Computed values

Ca4SbPO (I4mm)
functional: r2SCAN
energy of formation: -1.88 eV/atom

O6 Si2 Sr1 V1 (C2/c), temperature: 300 K
functional: r2SCAN+U
frequency below which heat is carried (50%): 86 cm-1
frequency below which heat is carried (90%): 303 cm-1

Ni4 P4 Ta5 (I4/m)
functional: r2SCAN
highest phonon frequency: 448 cm-1
mean phonon frequency: 230 cm-1
Debye temperature of the mean phonon frequency: 441 K
widest phonon gap: 114 cm-1
zero point energy: 42.7 meV/atom
isochoric specific heat at 298 K: 0.228 J/(g K)

B3 Ca1 Ga1 O7 (Cmme), hole carriers
functional: HSE06 + SOC
highest power factor over relaxation time (300 K): 21 ×10¹⁰ W/(m K² s)
highest power factor over relaxation time (600 K): 34 ×10¹⁰ W/(m K² s)
highest power factor over relaxation time (900 K): 37 ×10¹⁰ W/(m K² s)

Bi2 Ca1 Mg1 Sr1 (Cmc21)
functional: r2SCAN+rVV10 and r2SCAN
mean longitudinal polar phonon: 17 meV

Ca3 Cr1 N3 (Cmcm), temperature: 600 K
functional: r2SCAN
lattice thermal conductivity: 4.2 W/(m K)
isotopically pure lattice thermal conductivity: 4.3 W/(m K)
lattice thermal conductivity in 100 nm grains: 3.2 W/(m K)
lattice thermal diffusivity: 1.7 mm²/s
isochoric heat capacity: 2.53 MJ/(m³ K)
heat capacity weighted anharmonic linewidth percent of frequency: 3.4

Ge1 In7 Ir1 O8 (F-43m), Ge 3d core level, reference: germanium, in space group 227
functional: r2SCAN
binding energy from the valence band top: 29.72 eV
binding energy shift: 0.36 eV
initial state part of the shift: -0.36 eV
screening part of the shift: 0.73 eV

ZrMo2O8 (Pmn21), Zr 3d5/2 core level
functional: HSE06
binding energy from the valence band top: 177.91 eV

Ga3 In1 Sb4 (P-43m)
functional: r2SCAN+rVV10
rms displacement along one axis at 298 K (In): 0.114 Å
rms displacement along one axis at 298 K (Ga): 0.111 Å
rms displacement along one axis at 298 K (Sb): 0.102 Å

Pr(SO4)Cl (P21/c)
functional: r2SCAN
mean on site force constant (Pr): 169 N/m
mean on site force constant (S): 1239 N/m
mean on site force constant (Cl): 74 N/m
mean on site force constant (O): 364 N/m

Ca1 Fe2 N1 P1 (Cmcm), temperature: 300 K
functional: r2SCAN
remark: metallic, and in good metals electrons carry most of the heat; the lattice part leaves out scattering by electrons, so may be too high
lattice thermal conductivity (a): 14 W/(m K)
lattice thermal conductivity (b): 17 W/(m K)
lattice thermal conductivity (c): 16 W/(m K)

Au5 Cs7 O2 (Immm)
functional: HSE06 + SOC
undoped Seebeck coefficient (900 K): -875 μV/K

Cs2Mn3Te4 (Ibam)
functional: r2SCAN+rVV10
rms displacement along one axis at 0 K (Cs): 0.050 Å
rms displacement along one axis at 0 K (Mn): 0.051 Å
rms displacement along one axis at 0 K (Te): 0.044 Å

ditantalum silicide (I4/mcm)
functional: r2SCAN
vibrational free energy (50 K): 41 meV/atom
vibrational free energy (100 K): 38 meV/atom
vibrational free energy (200 K): 22 meV/atom
vibrational free energy (298 K): -3 meV/atom
vibrational free energy (600 K): -123 meV/atom
vibrational free energy (1000 K): -339 meV/atom

LiNbO2 (P63/mmc)
functional: r2SCAN
rms displacement along one axis (Li, 0 K): 8.6 pm
rms displacement along one axis (Li, 300 K): 10.9 pm
rms displacement along one axis (O, 0 K): 5.0 pm
rms displacement along one axis (O, 300 K): 6.3 pm
rms displacement along one axis (Nb, 0 K): 2.8 pm
rms displacement along one axis (Nb, 300 K): 4.5 pm

Cu3 Se2 Ta1 Te2 (Cmm2)
functional: r2SCAN+rVV10
energy above hull: 2 meV/atom
cohesive energy: 4.32 eV/atom
density: 6.81 g/cm³
formation energy with spin-orbit coupling: -0.426 eV/atom

LaInS3 (Pnma)
functional: r2SCAN + SOC
remark: The undoped crystal's own electrons and holes change the coefficient by 10 μV/K or more up to 10¹⁸ per cm³ at 900 K, and the second set's often at heavier doping and lower temperature too. Those values hang on the gap, and on giving electrons and holes the same relaxation time. r2SCAN usually makes a gap too narrow. HSE06 gives these bands a gap of 1.79 eV
undoped Seebeck coefficient (a, 900 K): 109 μV/K
undoped Seebeck coefficient (b, 900 K): -374 μV/K
undoped Seebeck coefficient (c, 900 K): -696 μV/K

Ba2YNbO6 (I4/m), holes
functional: r2SCAN + SOC
Seebeck coefficient at 900 K (doping 1e+18 per cm³): 870 μV/K
Seebeck coefficient at 900 K (doping 1e+19 per cm³): 671 μV/K
Seebeck coefficient at 900 K (doping 1e+20 per cm³): 473 μV/K
Seebeck coefficient at 900 K (doping 1e+21 per cm³): 275 μV/K

C1 F1 La1 N2 (Cmcm), F 1s core level, reference: LiF, in space group 225
functional: r2SCAN
binding energy shift: 1.46 eV
initial state part of the shift: 3.10 eV
screening part of the shift: -1.65 eV

MgGa2SiAs4 (I-42m), electrons
functional: r2SCAN + SOC
highest power factor over relaxation time (300 K): 4.7 ×10¹⁰ W/(m K² s)
highest power factor over relaxation time (600 K): 16 ×10¹⁰ W/(m K² s)
highest power factor over relaxation time (900 K): 40 ×10¹⁰ W/(m K² s)

Li7 O6 Sb1 (R3), temperature: 300 K
functional: r2SCAN
frequency below which heat is carried in 100 nm grains (50%): 89 cm-1
frequency below which heat is carried in 100 nm grains (90%): 178 cm-1

C1 O8 Rb3 V1 (Cm), hole carriers
functional: r2SCAN + SOC
remark: The holes are so heavy that they may hop rather than move in bands, which the calculation assumes
Seebeck coefficient at 300 K (doping 1e+18 per cm³): 780 μV/K
Seebeck coefficient at 300 K (doping 1e+19 per cm³): 581 μV/K
Seebeck coefficient at 300 K (doping 1e+20 per cm³): 382 μV/K
Seebeck coefficient at 300 K (doping 1e+21 per cm³): 177 μV/K

rutile-type magnesium hydride, temperature: 300 K
functional: r2SCAN
lattice thermal conductivity (a): 33 W/(m K)
lattice thermal conductivity (b): 33 W/(m K)
lattice thermal conductivity (c): 48 W/(m K)

calcium magnesium silicide (Pnma), hole carriers
functional: r2SCAN + SOC
remark: The undoped crystal's own electrons and holes change the coefficient by 10 μV/K or more up to 10¹⁸ per cm³ at 300 K, up to 10¹⁹ at 600 K and up to 10²⁰ at 900 K, and the second set's often at heavier doping and lower temperature too. Those values, of which some even have their sign reversed, hang on the gap, and on giving electrons and holes the same relaxation time. r2SCAN usually makes a gap too narrow. HSE06 gives these bands a gap of 0.29 eV
highest power factor over relaxation time (with a coefficient of at least 100 microvolt per K, 300 K): 3.6 ×10¹⁰ W/(m K² s)
highest power factor over relaxation time (with a coefficient of at least 100 microvolt per K, 600 K): 16 ×10¹⁰ W/(m K² s)
highest power factor over relaxation time (with a coefficient of at least 100 microvolt per K, 900 K): 35 ×10¹⁰ W/(m K² s)